Task: estimate the PET-MAD-S 1.6 (machine-learned potential) result for the (110) surface plane of HfZrTi$_{2}$N$_{4}$ (P4mm) (4.4 Å thick film).
Answer: surface energy per unit area 1.51 J/m^2

Q: What does SevenNet-l3i5 (machine-learned potential) give for the (110) surface of Ti3TaRu2 (P4/mmm) (4.3 Å film)?
A: The surface energy per unit area is 1.87 J/m^2.

Task: estimate the HSE06 result for the (11$\bar{2}$0) surface plane of Co$_{4}$ZnGa$_{3}$ (R$\bar{3}$m) (10.0 Å thick film) (remark: doubtful: it includes the strain energy of another functional's geometry).
Answer: surface energy per unit area 2.07 J/m^2

Q: What does MACE-MPA-0 (machine-learned potential) give for the (101) surface of MgB2S4 (I4/m) (12.3 Å film)?
A: The surface energy per unit area is 0.27 J/m^2.